{"formula": "Ia-3 Lu2O3(100) on P21/c TaON(100)", "xc": "r²SCAN+rVV10", "interfacial work of separation [J/m^2]": 1.78, "closest atomic contact across the interface [Å]": 1.83, "interface dipole Δ [eV]": -0.184}